Compound & Space group & Theory & Bulk modulus [GPa] \\
\hline
Pb4SnSe5 & Immm & PET-OMat-S (machine-learned potential) & 43 \\